Crystal, System, Functional, Remark, ΔBE(C 1s) vs. C bonded to 3 H and C in AcOH(g) [eV]
"dried amorphous SiO2 surface with strained, exposed Si and a free OH density of 1.4 nm⁻²", "C atom (bonded to 3 H and C) of intact adsorbed acetic acid, coverage = 0.69/nm2", PBEsol ΔSCF on r²SCAN+rVV10 geometries, "not checked against measurements; one small patch, and a learned potential made the glass; the surface is metastable, as it has a lower form; at best metastable, as a reacted form is lower", 0.75